1. GeSiN2O, (100) film, about 10 Å thick (on the ordered crystal's own axes): PBE VBM depth below vacuum 6.74 eV
2. Al₂CoNi₄Si₃ [#38]: LDA DOS within ~0.4 eV of EF 0.391 states/eV per atom
3. C₂SiTi [#156]: PET-OMat-S (machine-learned potential) lowest q = 0 optical phonon frequency ν_opt (minus sign if imaginary) 98.71 1/cm
4. α-Zr [P63/mmc], (11-20) surface, 11.1 Å film: PBEsol work function Φ 3.17 eV; vs observed: Zr (P63/mmc): work function = 4.12 eV (thermionic emission)
5. IrPtSi2 [P21/m], (010) surface, 5.3 Å film: LDA DOS within ~0.2 eV of EF 0.431 states/eV per atom
6. Co₂MoTa₃ [#42]: SevenNet-l3i5 (machine-learned potential) formation enthalpy -0.23 eV/atom
7. BiBr₄S₄Sb₃ [#6]: PBE+D4 (remark: doubtful: it includes the strain energy of another functional's geometry) formation enthalpy -0.65 eV/atom
8. rosiaite (O₆PbSb₂), (11-20) facet, film 8.1 angstroms in thickness: PBE electron affinity 4.92 eV